Computed values

Calculations on the gas-phase dissociative ionization e⁻ + WCl5(NH2) → WCl5 + NH2⁺ + 2 e⁻ with PBE0-D3(BJ)//ωB97X-D3(BJ) (remark: not checked against measurements) yield a thermochemical threshold at 0 K of 13.35 eV.
With PBE0-D3(BJ)//ωB97X-D3(BJ), we obtain for the gas-phase dissociative electron attachment e⁻ + Al(NMe3) → Al⁻ + NMe3 (remark: not checked against measurements) a thermochemical threshold at 0 K of 0.21 eV.
Calculations on the production of NO⁻ plus Ir(CO) by dissociative attachment of a free electron to vapor-phase Ir(CO)(NO) with CCSD(T)//ωB97X-D3(BJ) (remark: not checked against measurements; some of this molecule's thresholds have a large triples correction) yield a thermochemical threshold at 0 K of 2.60 eV.
Calculations on the gas-phase dissociative ionization e⁻ + InHMeCl → InHCl⁺ + CH3 + 2 e⁻ with PBE0-D3(BJ)//ωB97X-D3(BJ) (remark: not checked against measurements) yield a thermochemical threshold at 0 K of 10.00 eV.
Calculations on gas-phase negative ion formation via e⁻ + CrI3 → CrI2 + I⁻ with B2GP-PLYP-D3(BJ)//ωB97X-D3(BJ) (remark: not checked against measurements; spin-contaminated) yield a thermochemical threshold at 0 K of -1.13 eV.
Calculations on the gas-phase dissociative ionization e⁻ + Si(vinyl)2 → Si(vinyl) + C2H3⁺ + 2 e⁻ with ωB97M-V//ωB97X-D3(BJ) (remark: not checked against measurements) yield a thermochemical threshold at 0 K of 12.13 eV.
With r2SCAN-D4//ωB97X-D3(BJ), we obtain for the process H2NCH2CH2NH2(g) + e⁻ → NH2CH2CH2NH⁺(g, rearranged) + H(g) + 2e⁻ (parent molecule: ethylenediamine) a thermochemical threshold at 0 K of 9.15 eV.
Calculations on the gas-phase dissociative electron attachment e⁻ + Zr(tBu)Cl3 → ZrCl3⁻ + tBu with PBE0-D3(BJ)//ωB97X-D3(BJ) (remark: not checked against measurements; a ground state's spin is unsure) yield a thermochemical threshold at 0 K of 1.24 eV.
With B2GP-PLYP-D3(BJ)//ωB97X-D3(BJ), we obtain for the gas-phase dissociative ionization e⁻ + InMeBr → InBr + CH3⁺ + 2 e⁻ (remark: not checked against measurements) a thermochemical threshold at 0 K of 10.28 eV.
With ωB97M-V//ωB97X-D3(BJ), we obtain for the gas-phase dissociative electron attachment e⁻ + Hf(NHMe)4 → Hf(NHMe)3 + NHMe⁻ (remark: not checked against measurements) a thermochemical threshold at 0 K of 3.93 eV.
With r2SCAN-D4//ωB97X-D3(BJ), we obtain for the reaction PH2(SiH3)(g) + e⁻ → PH(SiH3)⁻(g) + H(g) (remark: not checked against measurements) a thermochemical threshold at 0 K of 1.55 eV.
With PBE0-D3(BJ)//ωB97X-D3(BJ), we obtain for the gas-phase dissociative ionization e⁻ + GeMe(vinyl) → Ge(vinyl)⁺ + CH3 + 2 e⁻ (remark: not checked against measurements) a thermochemical threshold at 0 K of 9.57 eV.
Calculations on the gas-phase dissociative electron attachment e⁻ + SnMe3(SiH3) → SnMe2(SiH3)⁻ + CH3 with B2GP-PLYP-D3(BJ)//ωB97X-D3(BJ) (remark: not checked against measurements) yield a thermochemical threshold at 0 K of 0.96 eV.
With r2SCAN-D4//ωB97X-D3(BJ), we obtain for the gas-phase dissociative electron attachment e⁻ + HiPr-amd → CH3CHNC(CH3)NHCH(CH3)2⁻ + CH3 (parent molecule: N,N'-diisopropylacetamidine) (remark: not checked against measurements) a thermochemical threshold at 0 K of 2.81 eV.
Calculations on gas-phase negative ion formation via e⁻ + TaOF → TaO + F⁻ with CCSD(T)//ωB97X-D3(BJ) (remark: not checked against measurements) yield a thermochemical threshold at 0 K of 2.50 eV.
With ωB97M-V//ωB97X-D3(BJ), we obtain for the gas-phase ion-pair formation e⁻ + Sn(NEtMe) → Sn⁻ + NEtMe⁺ (rearranged) + e⁻ (remark: not checked against measurements) a thermochemical threshold at 0 K of 6.51 eV.
Calculations on the gas-phase dissociative ionization e⁻ + SnMe(vinyl) → SnMe⁺ + C2H3 + 2 e⁻ with PBE0-D3(BJ)//ωB97X-D3(BJ) (remark: not checked against measurements) yield a thermochemical threshold at 0 K of 9.49 eV.
With PBE0-D3(BJ)//ωB97X-D3(BJ), we obtain for the gas-phase dissociative electron attachment e⁻ + BMe2(OSiH3) → BMe2⁻ + SiH3O (remark: not checked against measurements) a thermochemical threshold at 0 K of 6.31 eV.
Calculations on gas-phase negative ion formation via e⁻ + AlH2 → AlH + H⁻ with ωB97M-V//ωB97X-D3(BJ) (remark: not checked against measurements) yield a thermochemical threshold at 0 K of 1.16 eV.
Calculations on the gas-phase ion-pair formation e⁻ + CoCl2Br → CoCl2⁺ + Br⁻ + e⁻ with CCSD(T)//ωB97X-D3(BJ) (remark: not checked against measurements; some of this molecule's thresholds have a large triples correction) yield a thermochemical threshold at 0 K of 8.63 eV.
With CCSD(T)//ωB97X-D3(BJ), we obtain for ion-pair production in the gas phase (e + BF(NH2)2 → BF(NH2)⁺ + NH2⁻ + e) (remark: not checked against measurements) a thermochemical threshold at 0 K of 12.02 eV.
Calculations on the gas-phase dissociative electron attachment e⁻ + WSCl3 → WSCl2 + Cl⁻ with ωB97M-V//ωB97X-D3(BJ) (remark: not checked against measurements; a ground state's spin is unsure) yield a thermochemical threshold at 0 K of 0.19 eV.
Calculations on gas-phase negative ion formation via e⁻ + AsH(OH) → As(OH) + H⁻ with B2GP-PLYP-D3(BJ)//ωB97X-D3(BJ) (remark: not checked against measurements) yield a thermochemical threshold at 0 K of 2.22 eV.
Calculations on the gas-phase dissociative ionization e⁻ + SnMe3(CH2Ph) → SnMe3 + CH2Ph⁺ + 2 e⁻ with r2SCAN-D4//ωB97X-D3(BJ) (remark: not checked against measurements) yield a thermochemical threshold at 0 K of 9.57 eV.
With ωB97M-V//ωB97X-D3(BJ), we obtain for the gas-phase ion-pair formation e⁻ + IrCp(thf) → IrCp⁻ + THF⁺ + e⁻ (thf: tetrahydrofuran) (remark: not checked against measurements; a ground state's spin is unsure) a thermochemical threshold at 0 K of 9.36 eV.
Calculations on the electron-induced heterolytic cleavage CF3OH → CF2OH⁺ + F⁻ in the gas phase (parent molecule: trifluoromethanol) with CCSD(T)//ωB97X-D3(BJ) (remark: not checked against measurements) yield a thermochemical threshold at 0 K of 9.93 eV.
With B2GP-PLYP-D3(BJ)//ωB97X-D3(BJ), we obtain for the gas-phase dissociative electron attachment e⁻ + BHEt2 → BHEt⁻ + C2H5 (remark: not checked against measurements; a ground state's spin is unsure) a thermochemical threshold at 0 K of 4.15 eV.
With CCSD(T)//ωB97X-D3(BJ), we obtain for the gas-phase dissociative ionization e⁻ + SnH2Me → SnHMe⁺ (rearranged) + H + 2 e⁻ (remark: not checked against measurements) a thermochemical threshold at 0 K of 9.20 eV.
With PBE0-D3(BJ)//ωB97X-D3(BJ), we obtain for ion-pair production in the gas phase (e + MoCl2(OH) → MoCl2⁺ + OH⁻ + e) (remark: not checked against measurements) a thermochemical threshold at 0 K of 11.24 eV.
Calculations on the gas-phase ion-pair formation e⁻ + SeMe(iPr) → Se(iPr)⁻ + CH3⁺ + e⁻ with B2GP-PLYP-D3(BJ)//ωB97X-D3(BJ) (remark: not checked against measurements) yield a thermochemical threshold at 0 K of 10.53 eV.
With r2SCAN-D4//ωB97X-D3(BJ), we obtain for the gas-phase dissociative ionization e⁻ + SiCpH3 → SiH3⁺ + Cp + 2 e⁻ (remark: not checked against measurements) a thermochemical threshold at 0 K of 11.05 eV.
Calculations on the La⁺ + F + 2e⁻ channel of gas-phase LaF electron ionization with B2GP-PLYP-D3(BJ)//ωB97X-D3(BJ) (remark: not checked against measurements; an atom's spin-orbit lowering may be too small) yield a thermochemical threshold at 0 K of 12.20 eV.